Simulation summary

perovskite cell of 8 CaTiO$_3$ units with 4 of its calcium atoms replaced by lead, P42mc, one SQS, σ$_{ij}$ = 0 / r²SCAN+rVV10 (remark: not checked against measurements; functionals give different forms of the perovskite cell; one mode may be slightly unstable) / O weight at the valence band maximum (VBM) 0.67 / Pb weight at the valence band maximum (VBM) 0.30 / Ti weight at the conduction band minimum (CBM) 0.97
perovskite cell of 8 KTaO$_3$ units with 1 of its tantalum atoms replaced by niobium, R3m, cell relaxed at zero pressure / r²SCAN+rVV10 (remark: not checked against measurements) / O weight at the valence band maximum (VBM) 1 / Ta weight at the conduction band minimum (CBM) 0.67 / Nb weight at the conduction band minimum (CBM) 0.26 / O weight at the conduction band minimum (CBM) 0.05